DFT results

| Compound | Space group | Case | Theory | Remark | Result |
|---|---|---|---|---|---|
| non-crystalline SiO2 with 4.1 surface OH groups per square nanometer | - | Mo(CO)6 adsorbed on a full inhibitor layer of benzotriazole (bound by benzotriazole + OH* → C6H4N3* + H2O; 2.1 per nm²), in-plane cell area 1.45 nm² | transition-state theory on HSE06-D3(BJ)//r²SCAN+rVV10 | not checked against measurements; one patch of a glass that a learned potential made; the slab has a lower form; with estimated vibrations | Arrhenius activation energy for molecular desorption (250 °C) 0.66 eV; log10 of the first-order rate constant for molecular desorption in s⁻¹ at 150 °C 8.5; log10 of the first-order rate constant for molecular desorption in s⁻¹ at 250 °C 10.0; log10 of the first-order rate constant for molecular desorption in s⁻¹ at 350 °C 11.1 |
| freestanding (110)-oriented monoclinic ZrO2 (P21/c) thin film with a thickness of 8 cation layers | - | H2O adsorbed on both faces, 5 per 39 Å² on each | PBEsol on r²SCAN+rVV10 geometries | the same calculation in r2SCAN+rVV10 missed its lab check | E_surf (mean of both faces, relative to the crystal and free H2O at 0 K) -0.9 J m-2; adsorption energy per H2O relative to the bare film (negative if favorable) -1.113 eV |
| surface reaction hfac(ads) + N2H4(ads) → Hhfac(ads) + NH2NH(ads) on Rh(211) | - | Hhfac: hexafluoroacetylacetone (enol), hfac: hexafluoroacetylacetonate | RPBE//rev-vdW-DF2 | a lower minimum lies just before the saddle | energy barrier measured from the isolated adsorbed reactants 0.14 eV |
| initially bare β-Si3N4(10-10), after replacing 1.5 N per nm² by 3 Cl each | - | 1.32 nm² cell | r²SCAN+rVV10 | a rebuilt layer, which a real surface needn't reach | valence band maximum of the slab's upper half relative to vacuum -5.66 eV; LUMO level of the upper half of the slab relative to vacuum -2.58 eV |
| Co at the Σ7 (111) twist grain boundary in fcc Cu | - | Cu-site substitution, solute areal density 2.58 nm⁻² | PBEsol + Landauer transport | the same calculation in r2SCAN missed its lab check on pure metals' clean boundaries; the solute hardly binds there; the solute's site lies off the boundary plane; the solute changed the boundary's structure; the functionals differ widely on the added resistance; what a magnetic solute adds depends strongly on the functional; may not be converged | impurity-induced excess boundary resistance (resistance × area) 0.221 fΩ m²; resistance-area product 0.327 fΩ m²; mean electron reflection probability 26.7 %; area-normalized Landauer conductance 0.8168 ×10¹⁵ S/m² |
| gas-phase dissociative ionization e⁻ + ZrCl3(OtBu) → ZrCl2(OtBu) + Cl⁺ + 2 e⁻ | - | - | B2GP-PLYP-D3(BJ)//ωB97X-D3(BJ) | not checked against measurements | thermochemical threshold at 0 K 17.96 eV |
| amorphous mixed oxide of indium, gallium and zinc in the atomic proportions 3:1:1 | - | In atom (bonded to 6 O; 3.92 Å from the defect) at an O vacancy holding one H (charge -1; as H on metal; the missing O was bonded to 2 In and 2 Zn; nearest metals Ga at 1.6 Å, In at 1.6 Å, Zn at 2.1 Å, Ga at 3.2 Å and Zn at 3.4 Å) | DFT (r2SCAN) | not checked against measurements; a learned potential made the glass; it may ionize in a larger cell; metals trap two of the electrons, and in HSE06 such forms are almost never as stable as charge +1; without the cell's charged background, about 0.2 eV higher per unit of positive charge; with the core hole its sign may differ | ΔEB(In 1s, initial state) with respect to the pristine-film In average -0.39 eV; ΔEB(In 1s, initial state) with respect to the same site in the defect-free cell 0.03 eV |
| reaction cyclo[C(CH3)CH2CH2CH2CH2]* → cyclo[C(CH3)CH2CH2CH2CH]* + H* on Si-terminated ZrSi2(021) (axes c < a < b) | - | - | optB88-vdW//rev-vdW-DF2 | not checked against measurements | reaction energy with each species adsorbed separately 0.06 eV |
| Si0.5Ge0.5(100)-(2×1) with the dangling bond of every dimer atom saturated by one H | - | Sn atom (in C6H18N3Sn; bonded to 3 N, and to Ge of the surface) of reacted Sn(NMe2)4 (split into C6H18N3Sn (on Ge) and C2H6N (on Si)), adsorbed at a surface density of 0.82 × 10¹⁴ per cm² | HSE06 ΔSCF on r²SCAN+rVV10 geometries | not checked against measurements; one random arrangement of the alloy; other products may be lower | core-level Sn 3d5/2 binding-energy shift (relative to Sn bonded to 4 N in gaseous Sn(NMe2)4) -1.19 eV |
| CsCl-type MgPd | Pm-3m | r2SCAN structure | HSE06 + Boltzmann transport with a constant mean free path | not checked against measurements; the lattice has imaginary phonons at 295 K in one or more functionals | orbital contribution to the transverse MR ratio (3-axis avg., B·λ = 100 T·nm) 1.7 %; orbital contribution to the transverse MR ratio (3-axis avg., B·λ = 1000 T·nm) 30 %; relative resistivity change from orbital motion in a longitudinal magnetic field, averaged over three axes at Bℓ = 100 T nm 0.17 %; relative resistivity change from orbital motion in a longitudinal magnetic field, averaged over three axes at Bℓ = 1000 T nm 1.7 % |
| unsupported 5-cation-layer HfO2 (111) slab cleaved from the cubic Fm-3m phase | - | in-plane lattice relaxed, with areas as cut, bare, held to its symmetry | LDA on r²SCAN+rVV10 geometries | not checked against measurements; keeps its phase only while its symmetry is held | E_surf (mean of both faces) 1.1 J m-2; E − E(bulk monoclinic P21/c) 462.6 meV per cation; vacuum-level difference ΔE_vac between the two sides (absolute value) 0.00 eV |
| bond scission in MoO(NH2)* to give MoO* and NH2* on a β-Mo2N(001) slab terminated by Mo and N atoms | - | - | r²SCAN+rVV10//rev-vdW-DF2 | this method puts whole depositions too far uphill | reaction energy with each species adsorbed separately 1.29 eV |
| tetragonal (P42/nmc) ZrO2 with Dy on 18.8% of the cation sites and compensating vacancies on 4.69% of the O sites | - | stress-free, one quasi-random Zr26Dy6O61 cell | HSE06 on r²SCAN+rVV10 geometries | the same calculation in r2SCAN+rVV10 missed its lab check; the polar phase is strongly distorted; a more distorted form of the stress-free polar phase is lower; nearer to cubic than to tetragonal | energy relative to the polar orthorhombic Pca2_1 phase -64.7 meV per formula unit |
| initially clean Si(100)-p(2×2) with buckled dimers after adsorption of 3.4 HCl molecules per nm² | - | 1.18 nm² slab cell | RPBE//r²SCAN+rVV10 | r2SCAN+rVV10 missed its lab check on level shifts | ΔE_vac vs. the unmodified surface (referenced to the potential deep in the slab) 0.33 eV |
| dissociative electron ionisation of an isolated ZrCl2(OH) molecule giving neutral ZrCl(OH), Cl⁺ and 2 outgoing electrons | - | - | B2GP-PLYP-D3(BJ)//ωB97X-D3(BJ) | not checked against measurements; a ground state's spin is unsure | thermochemical threshold at 0 K 18.27 eV |
| polar orthorhombic (Pca21) Hf0.5Zr0.5O2 with Sc on 6.25% of the cation sites and compensating vacancies on 1.56% of the O sites | - | (001) film at +3% biaxial strain, one quasi-random Hf15Zr15Sc2O63 cell, uniform polarization reversal with the polar and spacer layers swapping roles | r²SCAN+rVV10 | - | transition-state volume per cation 35.11 Å3; theoretical energy gap (at the transition state) 3.9 eV |